First-principles data

Q: What does r²SCAN+rVV10 give for the reaction Si-N-H* + TaCl5 → Si-N-TaCl4* + HCl (next cycle's ligand exchange; following N-H* + SiCl4 → N-SiCl3* + HCl and then N-SiCl3* + NH3 → N-SiCl2(NH2)* + HCl and then N-SiCl2(NH2)* + NH3 → N-SiCl(NH2)2* + HCl and then N-SiCl(NH2)2* + NH3 → N-Si(NH2)3* + HCl; the grafted Si is bonded to one NH of the surface) on β-Si<sub>3</sub>N<sub>4</sub>(0001) slab with 6.0 NH<sub>2</sub> and 6.0 NH surface sites per nm² (simulation box cross-sectional area: 1.50 nm2)?
A: The energy of the slab's highest occupied state with respect to vacuum prior to reaction is -4.33 eV, the energy of the slab's lowest unoccupied state relative to the vacuum level before reaction is -0.68 eV, the energy of the slab's highest occupied state with respect to vacuum after reaction and desorption of any gaseous byproduct is -5.64 eV and the E<sub>LUMO</sub> of the reacted slab vs. vacuum (any gas-phase product removed) is -4.04 eV.

Task: estimate the HISS result for interstitial O near the interface of ZrO2/SiO2 on Si(001) (1.5 Å into the amorphous SiO2 from interface 3, the second interface of SiO2 with ZrO2, bonded to 1 O + 1 Si at charge 0, bonded to 2 Si at charge -2) (remark: one site in one model; a metastable level in HSE06; not converged with the cell's size; the same calculation in HSE06 missed its lab check).
Answer: ε(0/-1) − E<sub>VBM</sub>, Si 0.04 eV

Task: estimate the harmonic transition-state theory on optB88-vdW//rev-vdW-DF2 result for the reaction CH3CH2I* → C2H5* + I* on Rh(111) precovered with 9.9 F per nm² (1.01 nm² cell) (remark: the same calculation in rev-vdW-DF2 missed its lab check on clean surfaces' barriers; any barrier to entering the layer is left out).
Answer: log10(s<sub>r</sub>) at 300 °C, with s<sub>r</sub> the reactive sticking coefficient without blocking by the layer 0.0

Task: estimate the r²SCAN+rVV10//rev-vdW-DF2 result for Ru(cyclo[CH2CHCHCHCHCH]) adsorbed on Ru(0001) precovered with 3.9 CO per nm² (slab area 1.02 × 10⁻¹⁴ cm² per cell) (remark: the same calculation in rev-vdW-DF2 missed its lab check on clean surfaces).
Answer: formation energy relative to Ru(s), CH<sub>4</sub>(g) and H<sub>2</sub>(g) 6.44 eV